Simulation summary

double perovskite Ba$_{2}$GdRuO$_{6}$ / r2SCAN shifted to the HSE06 gap / long-wavelength refractive index: 2.28 / electronic contribution to the dielectric constant: 5.18 / real refractive index (589 nm): 2.42 / direct optical absorption onset E$_{onset}$ at 1 μm⁻¹: 2.96 eV / theoretical absorption threshold measured from the band-gap energy: 0.76 eV / direct optical absorption onset E$_{onset}$ at 10 μm⁻¹: 3.00 eV
CoPt3O8 (R-3m) / r2SCAN+rVV10 shifted to the HSE06 gap / long-wavelength refractive index: 2.80 / electronic contribution to the dielectric constant: 7.82 / real refractive index (589 nm): 3.81 / Δn(λ → ∞): 0.876 / optical anisotropy Δn (589 nm): 2.001 / direct optical absorption onset E$_{onset}$ at 1 μm⁻¹: 2.16 eV
Cu3PSe4 (Pmn21) / r2SCAN shifted to the HSE06 gap / long-wavelength refractive index: 3.22 / electronic contribution to the dielectric constant: 10.4 / real refractive index (589 nm): 3.48 / Δn(λ → ∞): 0.057 / optical anisotropy Δn (589 nm): 0.664 / direct optical absorption onset E$_{onset}$ at 1 μm⁻¹: 1.13 eV
ordered Sr$_{0.25}$Ca$_{0.75}$SnO$_{3}$ (Pm) / r2SCAN shifted to the HSE06 gap / long-wavelength refractive index: 1.92 / electronic contribution to the dielectric constant: 3.69 / real refractive index (589 nm): 1.96 / Δn(λ → ∞): 0.011 / optical anisotropy Δn (589 nm): 0.011 / Abbe number (ν$_{d}$): 34
VSb$_{2}$F$_{8}$ (C2/c) / r2SCAN+U shifted to the HSE06 gap / long-wavelength refractive index: 1.55 / electronic contribution to the dielectric constant: 2.41 / real refractive index (589 nm): 1.58 / Δn(λ → ∞): 0.028 / optical anisotropy Δn (589 nm): 0.030 / Abbe number (ν$_{d}$): 30
Li$_{3}$Sr$_{3}$La$_{5}$O$_{12}$ (Pm) / r2SCAN shifted to the HSE06 gap / long-wavelength refractive index: 1.97 / electronic contribution to the dielectric constant: 3.89 / real refractive index (589 nm): 2.01 / Δn(λ → ∞): 0.036 / optical anisotropy Δn (589 nm): 0.038 / Abbe number (ν$_{d}$): 37
Sm2Te2S (Cmcm) / r2SCAN+rVV10 shifted to the HSE06 gap / long-wavelength refractive index: 2.98 / electronic contribution to the dielectric constant: 8.87 / real refractive index (589 nm): 3.58 / Δn(λ → ∞): 0.157 / optical anisotropy Δn (589 nm): 0.786 / direct optical absorption onset E$_{onset}$ at 1 μm⁻¹: 1.83 eV
Li$_{2}$BeI$_{4}$ (I$\bar{4}$2m) / r2SCAN shifted to the HSE06 gap with spin–orbit coupling / long-wavelength refractive index: 1.87 / electronic contribution to the dielectric constant: 3.51 / real refractive index (589 nm): 1.92 / Δn(λ → ∞): 0.016 / optical anisotropy Δn (589 nm): 0.017 / Abbe number (ν$_{d}$): 27
BiSnF$_{5}$ (Cm) / r2SCAN shifted to the HSE06 gap with spin–orbit coupling / long-wavelength refractive index: 1.85 / electronic contribution to the dielectric constant: 3.44 / real refractive index (589 nm): 1.90 / Δn(λ → ∞): 0.068 / optical anisotropy Δn (589 nm): 0.073 / Abbe number (ν$_{d}$): 23
ordered Sr$_{0.5}$Ca$_{1.5}$UN$_{3}$ (C2/m) / r2SCAN shifted to the HSE06 gap / long-wavelength refractive index: 2.44 / electronic contribution to the dielectric constant: 5.94 / real refractive index (589 nm): 2.60 / Δn(λ → ∞): 0.218 / optical anisotropy Δn (589 nm): 0.265 / direct optical absorption onset E$_{onset}$ at 1 μm⁻¹: 2.35 eV
Sc$_{2}$Te$_{3}$ (Fddd) / r2SCAN+rVV10 shifted to the HSE06 gap / long-wavelength refractive index: 3.31 / electronic contribution to the dielectric constant: 11.0 / real refractive index (589 nm): 4.63 / Δn(λ → ∞): 0.019 / optical anisotropy Δn (589 nm): 0.094 / direct optical absorption onset E$_{onset}$ at 1 μm⁻¹: 1.49 eV
CaFe2O4-type BaGd$_{2}$O$_{4}$ / r2SCAN shifted to the HSE06 gap / long-wavelength refractive index: 2.00 / electronic contribution to the dielectric constant: 3.99 / real refractive index (589 nm): 2.03 / Δn(λ → ∞): 0.030 / optical anisotropy Δn (589 nm): 0.032 / Abbe number (ν$_{d}$): 39